Simulation summary

| Compound | Symmetry | Case | Theory | Remark | Result |
|---|---|---|---|---|---|
| C10H4F2O2Te | Pnma | - | LDA | - | hole effective mass (harmonic mean over directions) 5.543 m₀ |
| La4InGa3O12 | P-1, No. 2 | - | r2SCAN+rVV10 | doubtful | hole effective mass (harmonic mean over directions) 2.251 m₀ |
| InAl7As8 | Pmm2, No. 25 | - | PBEsol | - | hole effective mass (harmonic mean over directions) 0.227 m₀ |
| NbF5 | P4/n | - | optB88-vdW | doubtful | hole effective mass (harmonic mean over directions) 8.617 m₀ |
| Al3BAs4 | R3m, No. 160 | - | revTPSS | - | hole effective mass (harmonic mean over directions) 0.191 m₀ |
| Cs2Cu2Cd2Se3S | Cm, No. 8 | - | PBEsol | - | hole effective mass (harmonic mean over directions) 1.063 m₀ |
| KRb2Ag3BiSb | R3m, No. 160 | - | HLE17 | - | hole effective mass (harmonic mean over directions) 0.912 m₀ |
| La3AuO6 | P2/m | - | r2SCAN | doubtful | hole effective mass (harmonic mean over directions) 1.691 m₀ |
| Hf2N2Se | P6_3/mmc, No. 194 | +0.8% isotropic strain within the (0001) plane | PBEsol | - | hole effective mass (harmonic mean over directions) 0.397 m₀; strain energy 1.918 meV/atom; half-trace of the in-plane stress tensor (compression negative) 2.809 GPa |
| ilmenite-type ZnGeO3 | R-3, No. 148 | - | PBEsol | - | hole effective mass (harmonic mean over directions) 2.109 m₀ |
| Ag2ZnSiTe4 | I-4, No. 82 | - | TASK | - | hole effective mass (harmonic mean over directions) 0.287 m₀ |
| Ba3CaHf2S8 | P-3m1, No. 164 | - | PBEsol | - | hole effective mass (harmonic mean over directions) 0.803 m₀ |
| MgCd2ZnTe4 | R3m, No. 160 | -1.5% isotropic strain within the (0001) plane | PBEsol | - | hole effective mass (harmonic mean over directions) 0.239 m₀; strain energy 3.642 meV/atom; half-trace of the in-plane stress tensor (compression negative) -1.129 GPa |
| Cd3Y2O6 | R3m, No. 160 | - | PBEsol | - | hole effective mass (harmonic mean over directions) 0.713 m₀ |
| MgAg2SiSSe3 | Cm, No. 8 | - | r2SCAN | - | hole effective mass (harmonic mean over directions) 0.824 m₀ |
| CaPbTe2 | P4/mmm, No. 123 | - | PBEsol | - | hole effective mass (harmonic mean over directions) 0.120 m₀; GH 24.07 GPa; E_Hill 60.78 GPa; elastic stiffness constant C11 76.63 GPa; elastic stiffness constant C12 43.93 GPa |
| Li4CuCl5 | R3m | - | vdW-DF-C09 | - | hole effective mass (harmonic mean over directions) 1.783 m₀ |
| Ca4P2HBr | R-3m, No. 166 | - | r2SCAN | - | hole effective mass (harmonic mean over directions) 0.912 m₀; GH 20.92 GPa; E_Hill 51.91 GPa; elastic stiffness constant C11 77.32 GPa; elastic stiffness constant C12 28.90 GPa |
| Pb2AlBiO6 | Fm-3m | - | r2SCAN+rVV10 | doubtful | hole effective mass (harmonic mean over directions) 0.849 m₀ |
| LiNbO3-type MgTiO3 | R3c | +2.25% uniaxial strain along [1-100], other dimensions held | MGGAC | - | hole effective mass (harmonic mean over directions) 2.129 m₀ |
| CsCl-type CsBr | Pm-3m, No. 221 | -1.6% isotropic strain within the (110) plane | r2SCAN | doubtful | hole effective mass (harmonic mean over directions) 1.233 m₀ |
| Be3HgS4 | P-43m, No. 215 | - | r2SCAN | - | hole effective mass (harmonic mean over directions) 0.534 m₀; GH 40.96 GPa; E_Hill 106.1 GPa; elastic stiffness constant C11 128.4 GPa; elastic stiffness constant C12 65.15 GPa |
| MgZnO2 | P3m1, No. 156 | -3% [11-20] uniaxial strain | PBEsol | doubtful | hole effective mass (harmonic mean over directions) 0.759 m₀ |
| zinc-blende AlN | - | under +3% shear between [110] and [001] | PBEsol | - | hole effective mass (harmonic mean over directions) 0.687 m₀; strain energy 5.315 meV/atom; τ_shear 5.411 GPa |